DFT results

fluorinated α-Al2O3(0001) (5.1 terminal + 5.1 bridging F nm⁻²), recoil ejection of F from the surface, 1.37 nm² slab at 0 K, F launched at 14.99 eV along the outward normal from 2.33 Å below the top atom, 3 bonds to substrate Al, single run by r2SCAN molecular dynamics -> rise of the F (at 4.41 fs) 0.54 Å, rise of the F (at 9.07 fs) 1.07 Å, rise of the F (at 13.39 fs) 1.52 Å, rise of the F (at 19.45 fs) 2.03 Å, rise of the F (at 26.44 fs) 2.52 Å, rise of the F (at 35.99 fs) 3.06 Å